DFT results

NbCo2 in P63/mmc, -1.6% biaxial strain in the (0001) plane | GGA-PBEsol | unit-cell edge length a: 4.636 angstrom | unit cell dimension c: 7.747 angstrom | mass per unit volume: 9.708 g/cm^3 | mean nearest-neighbor separation: 2.453 angstrom | d_min(Co–first shell): 2.308 angstrom | largest Co–ligand distance in the first coordination shell: 2.358 angstrom
Pt3VSe5Te3 in P3m1 | r2SCAN+rVV10 | electronic DOS in a window of about ±0.4 eV centered on the Fermi energy: 0.345 states/eV per atom | spin polarisation in the vicinity of the Fermi level: 49.62 % | maximum local spin moment: 1.928 μB
NpSi3 in P4/mmm, biaxially strained by +1.6% in the (001) plane | PBEsol+SOC | electronic DOS in a window of about ±0.4 eV centered on the Fermi energy: 1.016 states/eV per atom | maximum local spin moment: 1.501 μB | maximum on-site orbital magnetic moment (absolute value): 1.167 μB
TiSnVS6 in Cm | vdW-DF-cx | spin polarisation in the vicinity of the Fermi level: 64.91 % | maximum local spin moment: 0.911 μB
Sr2PdH4 in I4/mmm | GW (G0W0 from r2SCAN) | calculated minimum direct energy gap: 1.695 eV
C6H7BrO3 in P1 | rVV10 (remark: without LO-TO splitting) | ω_max(Γ): 3111 1/cm
Rh2USi2 in P4/nmm | r2SCAN meta-GGA (remark: doubtful) | R at 589 nm: 51.28 % | refractive index at 589 nm: 2.855 | extinction coefficient k at 589 nm: 2.929 | refractive index at 193 nm: 2.026 | extinction coefficient k at 193 nm: 1.799
In2B2PSb3 in P-4m2 | PET-OMat-S (machine-learned potential) (remark: without LO-TO splitting) | ω_max(Γ): 502 1/cm
BeZn4Se2Te3 in R3m | rMS-RPBEl (remark: doubtful: it includes the strain energy of another functional's geometry) | formation energy per atom: -0.5 eV per atom
L21 GaCo2V | GGA-PBEsol | ΘD (elastic): 491.4 K
CuBiTe in C2/c | r2SCAN meta-GGA | mean atomic volume: 27 Å3/atom
Mg2BeSeTe2 in Imm2, biaxially strained by +2.4% in the (010) plane | r2SCAN meta-GGA | median energy of optical transitions: 5.737 eV | elastic strain energy: 7.925 meV/atom | mean in-plane stress (negative in compression): 1.918 GPa
AgCu in P4/mmm | r2SCAN meta-GGA (remark: without LO-TO splitting) | ω_max(Γ): 200 1/cm
BiPt16As in C2/m | PET-OMat-S (machine-learned potential) | mean atomic volume: 16 Å3/atom
C3H9Br2IO in C2/c | HSE06 hybrid DFT (remark: doubtful: the k-points may have missed a band edge, or a crossing of bands) | electron effective mass m*: 2.92 m0
ordered Sn2BTe0.5Se0.5 in P-6m2 | PET-MAD-S 1.6 (machine-learned potential) | formation energy per atom: 0.4 eV per atom
Ga2BeSiN4 in I-42m | GGA-PBEsol | hole effective mass mh* harmonically averaged over directions: 0.546 m0 | shear modulus (VRH average): 130.9 GPa | Hill-averaged Young's modulus: 324.1 GPa | elastic stiffness coefficient c11: 311.5 GPa | elastic stiffness coefficient c12: 144.4 GPa
CdNi5As in P4/mmm | r2SCAN meta-GGA | mean atomic volume: 13 Å3/atom
Hg4Cd2Se3S3 in P1, biaxially strained by +1% in the (010) plane | Stillinger-Weber (force field) | mean atomic volume: 27 Å3/atom
NbGeO4 in I-4 | r2SCAN+D3(BJ)-ATM | formation energy per atom: -1.9 eV per atom
SnSi3As4S4 in P1 | rev-vdW-DF2 | unit-cell edge length a: 6.430 angstrom | cell parameter along the b axis: 6.778 angstrom | unit cell dimension c: 7.563 angstrom | mass per unit volume: 3.622 g/cm^3 | mean nearest-neighbor separation: 2.287 angstrom
LaRbS2 in R-3m | HSE06 hybrid DFT | unit-cell edge length a: 4.303 angstrom | unit cell dimension c: 23.01 angstrom | mass per unit volume: 3.894 g/cm^3 | mean nearest-neighbor separation: 3.033 angstrom [expt.: a = 4.292, c = 22.89 Å (α-NaFeO2 type, X-ray diffraction)]
Cu7Si2 in P-3m1, at 12 gigapascals | HSEsol | calculated bandgap energy: 0.0 eV
PbSi6C3Ge4 in Imm2 | r2SCAN meta-GGA | electronic DOS in a window of about ±0.4 eV centered on the Fermi energy: 0.177 states/eV per atom
CuAg9 in C2/m | EAM (force field) | shear modulus (VRH average): 30.85 GPa | Hill-averaged Young's modulus: 84.57 GPa | Poisson's ratio νH in the Hill approximation: 0.370 | longitudinal acoustic velocity (polycrystalline average): 3.805 km/s | transverse elastic wave velocity in the polycrystal: 1.726 km/s | ΘD (elastic): 227.2 K
Ni4CoY2Si3 in P-4m2 | GGA-PBEsol | mass per unit volume: 6.420 g/cm^3 | mean nearest-neighbor separation: 2.429 angstrom | unit-cell edge length a: 3.895 angstrom | unit cell dimension c: 9.474 angstrom | average distance from the Si site to the atoms in its nearest-neighbour shell: 2.298 angstrom
GaPt2 in P63/mmc | r2SCAN+SOC | electronic DOS in a window of about ±0.2 eV centered on the Fermi energy: 0.291 states/eV per atom
In2ScS4 in Imma | DFT-LDA | calculated bandgap energy: 0.0 eV
Fe6C3N2 in R-3m, with the lattice vectors of Al6C3N2 | r2SCAN meta-GGA | bulk modulus B0: 104 GPa
Au4Cu5Hf in C2/m | SevenNet-0 (machine-learned potential) | formation energy per atom: -0.1 eV per atom
ordered Sn0.25Ge0.5Si0.25Se2 in P-4, biaxially strained by -0.5% in the (100) plane | HSE12 | calculated bandgap energy: 3.0 eV
Sr2B2SiO7 in P-421m | SevenNet-0 (machine-learned potential) (remark: without LO-TO splitting) | ω_max(Γ): 1189 1/cm